Compound, Symmetry, Theory, Remark, Result
(1 1 0) cubic In₄Cd₄Pd₄IrLi₃ surface, P4̄3m, r2SCAN, "on the LiIrPd2Cd2In2 side of (110), next to Ir", barrier to splitting adsorbed CH4 in r2SCAN 0.97 eV; barrier to splitting gaseous CH4 in r2SCAN 0.90 eV; energy of CH4's fragments side by side in r2SCAN 0.34 eV; transition-state energy for splitting CH4 in r2SCAN 0.90 eV
(0 1 0) monoclinic Ir₂SnTe₂S surface, Pm, r2SCAN, "on (010), next to Ir", barrier to splitting adsorbed CH4 in r2SCAN 0.51 eV; barrier to splitting gaseous CH4 in r2SCAN 0.35 eV; transition-state energy for splitting CH4 in r2SCAN 0.35 eV